With PBE0-D3(BJ) on r2SCAN+rVV10 geometries, we obtain for the reaction Si-N + HBr → Si-Br + H-N of one molecule with one Si-N bond in hydrogenated amorphous silicon carbonitride (SiCN:H) with 39% H (modelled as Si36N22C28H54) (at one 1.76 Å bond picked for a low transition state, with the attacked Si bonded to 1 H, 1 N and 2 C, and the leaving N to 3 Si at angles of 112° and 128° to the bond) (remark: the glass is a bond-switching model) a theoretical gap of the cell at Γ (before the molecule comes) of 5.67 eV and a theoretical gap of the cell at Γ (in the product) of 5.59 eV.
Calculations on the reaction Si-CH3 + HCl → Si-Cl + CH4 of one molecule with one Si-CH3 bond in amorphous carbon-doped silicon oxide (SiCOH) with a methyl/Si molar ratio of unity (represented by Si22C22O33H66) (at one 1.84 Å Si–C linkage selected for a low-energy saddle point, target Si bonded to 3 O and 1 C, leaving C to 3 H and 1 Si, with Si–C–X angles of 111°, 111° and 112°) with r2SCAN+rVV10 (remark: the glass is a bond-switching model) yield a theoretical gap of the cell at Γ (before the molecule comes) of 5.89 eV, a theoretical gap of the cell at Γ (with the molecule beside it, before it reacts) of 5.98 eV, a theoretical gap of the cell at Γ (at the transition state) of 5.06 eV and a theoretical gap of the cell at Γ (in the product) of 5.94 eV.
With r2SCAN+rVV10, we obtain for the reaction Si-N + H2O → Si-OH + H-N of one molecule with one Si-N bond in amorphous Hf2Si2O5N2 (at one 1.69 Å bond picked as typical, with the attacked Si bonded to 2 O and 2 N, and the leaving N to 3 Si at angles of 120° and 151° to the bond) (remark: a learned potential made the glass; the attacked bond doesn't fully break) a theoretical gap of the cell at Γ (at the transition state) of 3.16 eV and a theoretical gap of the cell at Γ (in the product) of 3.22 eV.
With PBE0-D3(BJ) on r2SCAN+rVV10 geometries, we obtain for the reaction Si-C + HF → Si-F + H-C of one molecule with one Si-C bond in a-SiC:H with 42 at.% H (modeled as Si40C44H60) (at one typical 1.89 Å bond of the attacked SiC4 unit, leaving-group C attached to 2 H and 2 Si, its other bonds at 105°, 107° and 115° to this one) (remark: the glass is a bond-switching model; the highest of 2 saddles; a higher saddle may lie on the way) a theoretical gap of the cell at Γ (at the transition state) of 3.88 eV.
Calculations on the reaction P-O + NH3 → P-NH2 + H-O of one molecule with one P-O bond in PSG with a 1:8 P:Si atomic ratio (modeled as Si32P4O74) (single 1.58 Å bond picked for low TS energy, attacked P 4-fold coordinated by O, leaving O 2-fold coordinated by P, bond angle at that O 132°) with r2SCAN+rVV10 (remark: the glass is a bond-switching model) yield a theoretical gap of the cell at Γ (before the molecule comes) of 5.77 eV, a theoretical gap of the cell at Γ (with the molecule beside it, before it reacts) of 5.23 eV, a theoretical gap of the cell at Γ (at the transition state) of 4.63 eV and a theoretical gap of the cell at Γ (in the product) of 5.25 eV.
Calculations on the reaction Al-O + HF → Al-F + H-O of one molecule with one Al-O bond in HfAl2O5 glass (single typical site: bond length 1.84 Å, Al under attack with 6 O neighbors, departing O with 3 Al neighbors and angles to the bond of 98° and 105°) with PBE0-D3(BJ) on r2SCAN+rVV10 geometries (remark: a learned potential made the glass) yield a theoretical gap of the cell at Γ (before the molecule comes) of 6.57 eV.
Calculations on the reaction P-O + H2O → P-OH + H-O of one molecule with one P-O bond in BPSG with an atomic ratio B:P:Si = 3:2:14 (modeled as Si28B6P4O75) (at one 1.58 Å bond between the attacked P (bonded to 4 O) and the leaving O (bonded to 1 P and 1 Si, bond angle 131°), selected for its low transition state) with PBE0-D3(BJ) on r2SCAN+rVV10 geometries (remark: the glass is a bond-switching model) yield a theoretical gap of the cell at Γ (before the molecule comes) of 7.73 eV, a theoretical gap of the cell at Γ (with the molecule beside it, before it reacts) of 7.74 eV and a theoretical gap of the cell at Γ (in the product) of 7.83 eV.
With PBE0-D3(BJ) on r2SCAN+rVV10 geometries, we obtain for the reaction Si-O + HF → Si-F + H-O of one molecule with one Si-O bond in densified glassy SiO2 (for one 1.64 Å Si–O bond selected for low product energy, attacked Si coordinated by 4 O, leaving O by 2 Si, Si–O–Si angle 123°) (remark: the glass is a bond-switching model) a theoretical gap of the cell at Γ (before the molecule comes) of 8.34 eV, a theoretical gap of the cell at Γ (with the molecule beside it, before it reacts) of 8.33 eV and a theoretical gap of the cell at Γ (in the product) of 8.27 eV.
Calculations on the reaction Y-O + H2O → Y-OH + H-O of one molecule with one Y-O bond in Y2Si2O7 glass (at one 2.26 Å bond picked for a low product, with the attacked Y bonded to 8 O, and the leaving O to 1 Si and 2 Y at angles of 98° and 141° to the bond) with PBE0-D3(BJ) on r2SCAN+rVV10 geometries (remark: a learned potential made the glass; the attacked bond doesn't fully break) yield a theoretical gap of the cell at Γ (in the product) of 6.89 eV.
With PBE0-D3(BJ) on r2SCAN+rVV10 geometries, we obtain for the reaction Mg-O + HF → Mg-F + H-O of one molecule with one Mg-O bond in MgSiO3 glass (one representative bond of length 2.03 Å between the attacked Mg (bound to 5 O) and the departing O (bound to 1 Si and 2 Mg, at 121° and 124° to the bond)) (remark: a learned potential made the glass) a theoretical gap of the cell at Γ (before the molecule comes) of 6.20 eV.
With PBE0-D3(BJ) on r2SCAN+rVV10 geometries, we obtain for the reaction Mg-O + H2O → Mg-OH + H-O of one molecule with one Mg-O bond in MgAl2O4 glass (one 1.97 Å bond, chosen for its low-lying saddle point, between the attacked Mg (bonded to 5 O) and the leaving O (bonded to 1 Al and 2 Mg, at 94° and 137° to the bond)) (remark: a learned potential made the glass) a theoretical gap of the cell at Γ (before the molecule comes) of 5.84 eV.
With r2SCAN+rVV10, we obtain for the reaction B-N + H2 → B-H + H-N of one molecule with one B-N bond in sp²-bonded amorphous BN (breaking one 1.51 Å bond picked so that both TS and product lie low in energy, where the target B has 3 bonds to N and the outgoing N has 3 to B, the breaking one meeting the others at 105° and 135°) (remark: the glass is a bond-switching model; the highest of 3 saddles) a theoretical gap of the cell at Γ (at the transition state) of 2.70 eV.
With PBE0-D3(BJ) on r2SCAN+rVV10 geometries, we obtain for the reaction Si-O + H2O → Si-OH + H-O of one molecule with one Si-O bond in a-SiO_x with x = 1.5 (simulation cell: Si44O66) (scission of a representative 1.64 Å bond, with 4 O around the attacked silicon and 2 Si subtending 124° at the leaving oxygen) (remark: the glass is a bond-switching model; the highest of 2 saddles; a higher saddle may lie on the way) a theoretical gap of the cell at Γ (at the transition state) of 4.94 eV.
Calculations on the reaction Si-N + H2 → Si-H + H-N of one molecule with one Si-N bond in SiOCN glass (H atomic fraction 11%, model stoichiometry Si40O40N18C10H14) (one representative 1.73 Å bond forming Si–N–Si angles of 116° and 118°, with 2 O, 1 N and 1 C ligands on the attacked Si and 3 Si on the leaving N) with PBE0-D3(BJ) on r2SCAN+rVV10 geometries (remark: the glass is a bond-switching model) yield a theoretical gap of the cell at Γ (before the molecule comes) of 6.46 eV and a theoretical gap of the cell at Γ (with the molecule beside it, before it reacts) of 6.50 eV.
Calculations on the reaction La-O + HF → La-F + H-O of one molecule with one La-O bond in La2Si2O7 glass (one 2.38 Å bond, chosen for its low-lying saddle point, between the attacked La (bonded to 6 O) and the leaving O (bonded to 1 Si and 2 La, at 105° and 138° to the bond)) with PBE0-D3(BJ) on r2SCAN+rVV10 geometries (remark: a learned potential made the glass; the molecule falls apart with no barrier; the attacked bond doesn't fully break) yield a theoretical gap of the cell at Γ (in the product) of 6.71 eV.
Calculations on the reaction Si-N + HCl → Si-Cl + H-N of one molecule with one Si-N bond in Si3N4 glass (single typical site: bond length 1.8 Å, Si under attack with 4 N neighbors, departing N with 3 Si neighbors and angles to the bond of 100° and 135°) with r2SCAN+rVV10 (remark: a learned potential made the glass; the molecule splits at another bond first) yield a theoretical gap of the cell at Γ (in the product) of 3.59 eV.